H-covered Si(110) (one H on each first-layer Si) after incorporating 0.8 HCl units per nm² of surface, recoil ejection of SiCl from the surface, 10.49 eV of recoil energy imparted along the outward normal to the entire SiCl moiety, attached via 3 Si–Si bonds with its Si lying 2.59 Å beneath the topmost atom, 1.25 nm² simulation cell, 0 K, single run / r²SCAN molecular dynamics / kinetic energy of SiCl along the surface normal at t = 9.31 fs 9.59 eV / kinetic energy of SiCl along the surface normal at t = 19.17 fs 7.77 eV / kinetic energy of SiCl along the surface normal at t = 31.51 fs 5.52 eV / kinetic energy of SiCl along the surface normal at t = 43.43 fs 3.76 eV / kinetic energy of SiCl along the surface normal at t = 61 fs 2.19 eV / kinetic energy of SiCl along the surface normal at t = 83 fs 1.08 eV